Simulation summary

Calculations on the etch step (*Si)SiBr3 + HBr(g) → *SiH + SiBr4(g) (HBr breaking the last Si-Si back bond; once the site has reacted with 2 HBr) on hydrogen-passivated Si(100)-2×1 surface with one hydrogen atom on each dimer atom (cell area 1.18 nm²) with HSE06-D3(BJ)//r2SCAN+rVV10 (remark: r2SCAN+rVV10 missed its lab check on barriers; a lower path may exist) yield an activation energy from the adsorbed state of 1.88 eV, an ETS (relative to separated reactants) of 1.61 eV and a maximum energy increase from any state to any later state along the reaction path, counting desorption of 1.88 eV.

With LAK on r2SCAN geometries, we obtain for an O atom (bonded to 2 Ga and 2 Zn; to 1 Ga and 2 Zn without the defect; 2.33 Å from the defect) at an O vacancy holding one H (charge +1; as H on metal; the missing O was bonded to 2 Ga and 2 Zn; nearest metals Zn at 1.6 Å, Zn at 2.2 Å, Ga at 2.3 Å, Ga at 2.6 Å and Ga at 3.5 Å) in a-InGaZnO4 obtained at a quenching rate of 3 K ps⁻¹ (remark: such values missed their lab check; a learned potential made the glass) a ¹⁷O NMR quadrupolar coupling parameter C_Q of -1.21 MHz.